Simulation summary

rev-vdW-DF2 run on SiH3Cl* → SiH2Cl* + H* on tetragonal MoSi2(112), Si-terminated, 2.4 (CH3)3CN nm⁻² precoverage, slab area 1.65 × 10⁻¹⁴ cm² per cell finished: d(Si–H) at the transition state for the bond being cleaved = 1.73 Å, magnitude of the imaginary vibrational wavenumber at the saddle point, slab kept rigid = 68 cm^-1, transition-state net Bader charge of the adsorbate = -0.48 e, zero-point energy contribution to the forward activation barrier = -0.05 eV